DFT results

transition-state theory on rev-vdW-DF2//r2SCAN+rVV10 predicts that the reaction Ru(acac)3 → Ru(acac)2* + acac* (Ru(acac)3 = tris(acetylacetonato)ruthenium) on amorphous TiO<sub>2</sub> with 4.1 OH per 100 Å² of surface (1.46 nm² slab cell, gas phase at 10 Pa) (remark: this method missed its lab check on sticking probabilities; a lower, reacted state exists; one patch of a glass that a learned potential made; with estimated vibrations) has a base-10 logarithm of the unimolecular rate constant from the adsorbed state in s⁻¹ at 250 °C of -1.7.

r2SCAN on HSE06 geometries predicts that a silicon-on-hafnium antisite in HfSiO<sub>4</sub> (space group #141) (charge +2, spin 1, about C1 symmetry, nucleus: O with 1 Si at 1.64 Å and 2 Hf at 2.15 to 2.23 Å, 4.46 Å from the atom with the most spin) (remark: a lower, rearranged state exists) has a net unpaired spin inside the atomic Voronoi polyhedron of 0.120 electrons.

PBEsol ΔSCF on r2SCAN geometries gives a vacancy of Si in Si2N2O (space group Cmc21) (charge -4, atom: N with 2 Si at 1.59 Å, 1.6 Å from the defect) (remark: such values missed their lab check) a N 1s XPS chemical shift relative to the defect-free host of -5.43 eV.

HSE predicts that a native silicon interstitial in diamond cubic Si (space group #227) (charge +1, spin 1/2, about C3v symmetry, nucleus: Si with 6 Si at 2.41 to 2.53 Å, part of the defect and with the most spin) (remark: this charge is never the stable one; the isotropic part lacks core polarization) has a ²⁹Si isotropic hf coupling (A<sub>xx</sub> + A<sub>yy</sub> + A<sub>zz</sub>)/3 of -83.6 MHz and a ²⁹Si anisotropic hyperfine parameter b (with A∥ = a + 2b) of -29.7 MHz.

r2SCAN + Boltzmann transport with a constant mean free path gives CsK2 (space group P63/mmc) (r2SCAN structure) (remark: this method missed its lab check; the bands' parts of the mean Hall coefficient nearly cancel, so unequal scattering could change even its sign) an ordinary R<sub>H</sub> (B ∥ a, B → 0, 295 K) of -6.90 ×10⁻¹⁰ m³/C, a low-field ordinary Hall coeff. (295 K, B ∥ c, n-type negative) of -0.661 ×10⁻¹⁰ m³/C and an orientation-averaged normal Hall coefficient at 295 K (low field, negative for n-type conduction) of -4.82 ×10⁻¹⁰ m³/C.

a collision-limit estimate on CCSD(T)//PBE0-D3(BJ) with Lindemann falloff predicts that the gas-phase reaction cyclo[C(CH2CH3)CH2CH2CHCHCH] → cyclo[C(CH2)CH2CH2CHCHCH] + CH3 (remark: not checked against measurements) has a log10 of an upper bound on the rate constant in s⁻¹ at 300 °C, in 100 Pa of N<sub>2</sub> of -7.1.

DFT-LDA predicts that wurtzite Al0.75Sc0.25N with O on 6.25% of the anion sites and compensating vacancies on 2.08% of the cation sites ((0001) film at -2% biaxial strain, one quasi-random Al35Sc12N45O3 cell) (remark: the same calculation in r2SCAN+rVV10 missed its lab check) has a thickness coupling coefficient kt² of 9.4 %.

LC-ωPBE-D3(BJ)/SMD//B3LYP-D4 gives H<sub>2</sub>SO<sub>4</sub>-mediated Mo–O bond scission in the MoO<sub>3</sub> model cluster MoO<sub>2</sub>(OH)-OMoO<sub>2</sub>OH in water (microsolvated by 3 additional H2O, c(preassociated etchant) = 1 mol/L, entering ligand first adds to the metal center) (remark: this method missed its lab check; the change with temperature is unreliable; rough, as its top isn't a saddle; the metal has fewer neighbors than in many solids, so may react far more easily than its film; the metal may hold too few waters; ωB97M-V's barriers on metals are below measured ones; forms with a further bridge, which can be much lower, were left out) a log10(k<sub>Eyring</sub>/s⁻¹) per bond at 80 °C with 1 mol/L pre-associated etchant of 4.9 and a log10(k<sub>Eyring</sub>/s⁻¹) per bond at 160 °C with 1 mol/L pre-associated etchant of 4.1.

ωB97M-V//ωB97X-D3(BJ) predicts that the gas-phase dissociative ionization e⁻ + Zn(GeH3)Cl → ZnCl + GeH3⁺ + 2 e⁻ (remark: not checked against measurements) has a 0 K thermochemical threshold energy of 10.86 eV.

PBE0-D3(BJ)//ωB97X-D3(BJ) predicts that the gas-phase ion-pair formation e⁻ + MeNO2 → CH2NO2⁺ (rearranged) + H⁻ + e⁻ (parent molecule: nitromethane) (remark: not checked against measurements) has a 0 K thermochemical threshold energy of 12.82 eV.

GGA-PBEsol predicts that the polar o-phase of ZrO<sub>2</sub> (Pca2₁) ((101) layer biaxially strained by -3%) (remark: not checked against measurements) has an a-axis lattice constant of 5.259 Å, a b-axis lattice parameter of 4.899 Å and a unit-cell parameter c of 5.064 Å.

optB88-vdW//rev-vdW-DF2 predicts that the reaction Mo((CH3)3CN)(N(CH3)2)2* → Mo(N(CH3)2)2* + (CH3)3CN* on Si-terminated Mo3Si(110) (remark: the same calculation in rev-vdW-DF2 missed its lab check) has a barrier height from the adsorbed reactant to the transition state of 0.85 eV.

transition-state theory on r2SCAN+rVV10 predicts that the reaction Ta-O + H2O → Ta-OH + H-O of one molecule with one Ta-O bond in Ta<sub>2</sub>O<sub>5</sub> (amorphous) (attack on Ta bonded to 6 O, cleaving one 1.92 Å bond to O that bridges 2 Ta at 143°, site chosen for low product energy) (remark: not checked against measurements; a learned potential made the glass; other bonds change too; includes the molecule's move from another atom, where it may react more easily; the attacked bond doesn't fully break; no tunnelling or back reaction) has a log10 of the pre-exponential factor in s⁻¹ at 25 °C, including the zero-point contribution of 14.4, a log10 of the pre-exponential factor in s⁻¹ at 400 °C, including the zero-point contribution of 13.5 and a log10 of the pre-exponential factor in s⁻¹ at 900 °C, including the zero-point contribution of 13.3.

r²SCAN predicts that an In atom (bonded to 5 O; to 6 O without the defect; 2.30 Å from the defect) at an O vacancy (charge 0; the missing O was bonded to 4 In; nearest metals In at 1.9 Å, In at 2.1 Å, In at 2.3 Å, In at 2.3 Å and In at 3.4 Å) in amorphous In-Ga-Zn oxide (In:Ga:Zn = 10:1:1) (remark: such values missed their lab check, which had only other elements; a learned potential made the glass) has an indium-115 quadrupolar coupling C_Q of 280 MHz and an EFG tensor asymmetry of 0.73.

ωB97M-V/C-PCM//B3LYP-D4 gives aqueous-phase Si–O bond scission in the SiO<sub>2</sub> cluster model Si(OH)F<sub>2</sub>-OSiH<sub>3</sub> by HF in the presence of HCl (3 additional explicit water molecules, 1 M preassociated etchant, associative pathway) (remark: this method missed its lab check) a free energy of activation ΔG<sub>act</sub> (25 °C, max. rise from reactants or any prior minimum) of 53.2 kJ mol⁻¹ and a log10(k<sub>Eyring</sub>/s⁻¹) per bond at 25 °C with 1 mol/L pre-associated etchant of 3.5.

optB88-vdW//rev-vdW-DF2 gives CO on W(110) (remark: the same calculation in rev-vdW-DF2 missed its lab check on binding energies) a harmonic free energy of adsorption at 10 Pa and 200 °C of -0.77 eV, a harmonic free energy of adsorption at 10 Pa and 300 °C of -0.53 eV and a harmonic free energy of adsorption at 10 Pa and 400 °C of -0.29 eV.